Calculated properties

| Crystal | Case | Method | Remark | Result |
|---|---|---|---|---|
| a-In–Ga–Zn–O with cation ratio In:Ga:Zn = 1:1:2 | Zn atom (bonded to 4 O; 3.33 Å from the defect) at an O vacancy (charge +2; the missing O was bonded to 1 In, 1 Ga and 1 Zn; nearest metals In at 2.2 Å, Ga at 2.3 Å, Zn at 2.4 Å, Zn at 3.2 Å and Zn at 3.3 Å) | LAK on r2SCAN geometries | such values missed their lab check; a learned potential made the glass | C_Q(⁶⁷Zn) -12.9 MHz |
| an extra Ir atom in organosilicate glass (SiCOH) with one methyl group to each Si | mean over cells' lowest sites | HSE06 on r2SCAN geometries | not checked against measurements; the glass is a bond-switching model | charge-state transition level (2+/+) referenced to the VBM 0.23 eV; charge-state transition level (+/0) referenced to the VBM 3.02 eV; charge-state transition level (0/-) referenced to the VBM 4.31 eV |